Computed values

CsK2GaBr4 (Cmcm, No. 63)
functional: r2SCAN+rVV10
hole mass along the a-axis: 0.94 mₑ

La2In2Sn (Cmcm, No. 63)
functional: DFT (r2SCAN)
In–In nearest-neighbor distance: 2.74 Å
minimum indium–tin bond distance d_min: 2.86 Å
minimum lanthanum–tin bond distance d_min: 3.35 Å
minimum lanthanum–indium bond distance d_min: 3.43 Å

ZrPd6Pt2 (P42/mnm, No. 136)
functional: DFT (r2SCAN)
Zr 4d PDOS at E_F (states/eV/Zr atom): 0.21
Pd 4d PDOS at E_F (states/eV/Pd atom): 0.94
Pt 5d PDOS at E_F (states/eV/Pt atom): 1.10

Pt2In2Ga (Immm, No. 71)
functional: DFT (r2SCAN)
⟨q_Bader⟩(Pt): -1.08 e
⟨q_Bader⟩(In): 0.77 e
⟨q_Bader⟩(Ga): 0.63 e

Pd6Cu2Sn (C2/m, No. 12)
functional: DFT (r2SCAN)
bare intraband plasma frequency ħω_p: 4.36 eV
smallest eigenvalue of the unscreened plasma frequency tensor: 3.72 eV
localised surface plasmon Q factor (−ε_1/ε_2) for 633 nm light: 0.57
α_s (opaque sample): 32 %
luminous transmittance of a 10 nm thick film: 24 %
width of the photon-energy range with hyperbolic dispersion: 0.00 eV

Hf3GaCN (P-3m1)
functional: DFT (r2SCAN)
average Bader volume of Hf: 12.8 Å^3
average Bader volume of Ga: 22.9 Å^3
average Bader volume of C: 13.6 Å^3
average Bader volume of N: 12.2 Å^3

Ti2Ni2Rh2GaAl (P-4m2, No. 115)
functional: DFT (r2SCAN)
absolute value of eQV_zz/h at the aluminum nucleus: 0.943 MHz
position of the highest-frequency peak in the aluminum NQR spectrum: 0.283 MHz

Hf4AgZn (P4/mmm)
functional: DFT (r2SCAN)
minimum hafnium–zinc bond distance d_min: 2.89 Å
minimum hafnium–silver bond distance d_min: 3.00 Å

CaLaAuSi3 (Fmmm, No. 69)
functional: DFT (r2SCAN)
Si 3p orbital occupancy per atom: 3.1
centroid of the occupied Si 3p PDOS (E_F = 0): -3.50 eV

InSnSb (P3m1)
functional: r2SCAN+rVV10
Drude plasma frequency: 6.23 eV
root-mean-square Fermi velocity: 11.0 ×10⁵ m/s
product of electrical resistivity ρ and carrier mean free path λ: 14.7 ×10⁻¹⁶ Ω m²
ω_p,min: 6.10 eV
Drude plasma energy (maximum over directions): 6.50 eV
resistivity scaling figure of merit ρλ for the best axis: 13.8 ×10⁻¹⁶ Ω m²

Ti2P (I4/mmm, No. 139)
functional: DFT (r2SCAN)
EFG V_zz (P): -0.48 ×10²¹ V/m²
P quadrupolar asymmetry parameter η_Q: 0.00

RbTl2VSe4 (I-42m, No. 121)
functional: hybrid DFT (HSE06)
theoretical minimum direct energy gap: 2.26 eV
theoretical fundamental gap including spin–orbit effects: 2.22 eV
theoretical smallest same-k valence-to-conduction gap with SOC: 2.22 eV

Sr2YAgS4 (P2/m)
functional: DFT (r2SCAN)
44 component of the elastic stiffness tensor in Voigt notation: 24.1 GPa
55 component of the elastic stiffness tensor in Voigt notation: 29.1 GPa
66 component of the elastic stiffness tensor in Voigt notation: 34.8 GPa
15 component of the elastic stiffness tensor in Voigt notation: -6.2 GPa
25 component of the elastic stiffness tensor in Voigt notation: 2.1 GPa
35 component of the elastic stiffness tensor in Voigt notation: 2.2 GPa

Li2SnTeO6 (Pnn2, No. 34)
functional: DFT (r2SCAN)
44 component of the elastic stiffness tensor in Voigt notation: 71.0 GPa
55 component of the elastic stiffness tensor in Voigt notation: 79.3 GPa
66 component of the elastic stiffness tensor in Voigt notation: 44.4 GPa

Sr3Pd2Ge4 (C2/m, No. 12)
functional: DFT (r2SCAN)
44 component of the elastic stiffness tensor in Voigt notation: 33.3 GPa
55 component of the elastic stiffness tensor in Voigt notation: 44.5 GPa
66 component of the elastic stiffness tensor in Voigt notation: 32.2 GPa
15 component of the elastic stiffness tensor in Voigt notation: -9.7 GPa
25 component of the elastic stiffness tensor in Voigt notation: -16.0 GPa
35 component of the elastic stiffness tensor in Voigt notation: -19.6 GPa

C3H9Al3NO14P3 (Cc, No. 9)
functional: r2SCAN+rVV10
46 component of the elastic stiffness tensor in Voigt notation: -0.9 GPa

ScIr3Si7 (R-3c, No. 167)
functional: DFT (r2SCAN)
⟨q_Bader⟩(Sc): 1.73 e
⟨q_Bader⟩(Ir): -2.05 e
⟨q_Bader⟩(Si): 0.63 e

NaDyS2 (R-3m, No. 166)
functional: DFT (r2SCAN)
Dy 5d orbital occupancy per atom: 1.8
S 3p orbital occupancy per atom: 4.9
S 3p-band center vs. VBM (occupied states): -1.54 eV

Pt3CuB (R-3m, No. 166)
functional: DFT (r2SCAN)
V/N: 13.8 Å^3/atom

LaIr2AlB (Cmcm, No. 63)
functional: DFT (r2SCAN)
ε_2 at 0.5 eV excluding the intraband (Drude) term: 46
ε_2 at 0.75 eV excluding the intraband (Drude) term: 34
ε_2 at 1 eV excluding the intraband (Drude) term: 23
ε_2 at 1.25 eV excluding the intraband (Drude) term: 23
ε_2 at 1.5 eV excluding the intraband (Drude) term: 23
ε_2 at 2 eV excluding the intraband (Drude) term: 16

La2Ni4Ge3Sb (P-4m2, No. 115)
functional: DFT (r2SCAN)
average Bader volume of La: 20.9 Å^3
average Bader volume of Ni: 14.8 Å^3
average Bader volume of Ge: 18.7 Å^3
average Bader volume of Sb: 21.6 Å^3

L12 PtCu3
functional: DFT (r2SCAN)
remark: metallic, and in good metals electrons carry most of the heat
κ_el at 300 K from the Wiedemann–Franz relation: 230 W/(m K)
Pugh's ductility index (B/G): 3.12
longitudinal speed of sound: 4.61 km/s
speed of sound (transverse waves): 2.18 km/s
average speed of sound: 2.46 km/s
Debye temperature: 315 K
minimum lattice thermal conductivity: 0.93 W/(m K)

Sr3Zn2Sn2 (Immm)
functional: DFT (r2SCAN)
theoretical fundamental gap including spin–orbit effects: 0.00 eV

Ba2Sr(PO4)2 (R-3m, No. 166)
functional: r2SCAN shifted to the HSE06 gap
optical absorption edge at 1 μm⁻¹ (direct transitions only): 7.56 eV
theoretical absorption onset energy minus bandgap: 0.39 eV
optical absorption edge at 10 μm⁻¹ (direct transitions only): 7.72 eV
α_dir(589 nm): 0.00 per μm
theoretical maximum power conversion efficiency of a 0.5 μm thick solar cell from direct absorption: 0.0 %

CaIn5Ga (P4/mmm)
functional: DFT (r2SCAN)
reflectance trough wavelength: 530 nm
reflectivity at the dip: 72 %

AcRuSiH (P4/nmm)
functional: DFT (r2SCAN)
enthalpy of formation: -0.82 eV per atom

LaIr4Ge6 (I-42m, No. 121)
functional: DFT (r2SCAN)
⟨q_Bader⟩(La): 1.65 e
⟨q_Bader⟩(Ir): -0.91 e
⟨q_Bader⟩(Ge): 0.33 e

SrAu2Zn2 (I4/mmm, No. 139)
functional: DFT (r2SCAN)
width of the photon-energy range with hyperbolic dispersion: 0.00 eV
average interband dielectric loss factor ε″ over the 800–2500 nm band: 29

RbCaGeBr5 (C2/c, No. 15)
functional: r2SCAN+rVV10
⟨q_Bader⟩(Rb): 0.86 e
⟨q_Bader⟩(Ca): 1.57 e
⟨q_Bader⟩(Ge): 1.01 e
⟨q_Bader⟩(Br): -0.69 e

MgRhPt2B (P4/mmm, No. 123)
functional: DFT (r2SCAN)
theoretical fundamental gap including spin–orbit effects: 0.00 eV

CsLuMo2O8 (P-3m1, No. 164)
functional: r2SCAN shifted to the HSE06 gap
refractive index n (λ → ∞): 1.78
ε_inf: 3.17
n(589 nm): 1.82
double refraction at long wavelengths: 0.031
optical birefringence at 589 nm: 0.032
constringence: 31

Na2MgGeS4 (I-4, No. 82)
functional: DFT (r2SCAN)
⟨q_Bader⟩(Na): 0.87 e
⟨q_Bader⟩(Mg): 1.67 e
⟨q_Bader⟩(Ge): 1.47 e
⟨q_Bader⟩(S): -1.22 e